Simulation summary

1. the reaction Mo(CH2CHCH2)Cp(CO)2* → MoCp(CO)2* + CH2CHCH2* on Mo(110) precovered with 11.4 H per nm², 1.75 nm² cell: harmonic transition-state theory on rev-vdW-DF2 (remark: this method missed its lab check on clean surfaces' barriers; the path may rise further; only an estimate, as no saddle converged; may be too fast, as any rise to the separated fragments isn't counted) common logarithm of the reaction probability per surface collision from the gas phase at 300 °C, layer blocking not included 0.0
2. reaction Ru(EtCp)(dmpd)* → Ru(dmpd)* + (EtCp)* on Ru(0001) precovered with 5.0 O per nm², 1.59 nm² cell, dmpd: 2,4-dimethylpentadienyl: harmonic transition-state theory on RPBE//rev-vdW-DF2 (remark: the saddle is mainly another motion than the bond's breaking; may be too fast, as any rise to the separated fragments isn't counted) common logarithm of the reaction probability per surface collision from the gas phase at 300 °C, layer blocking not included -25.8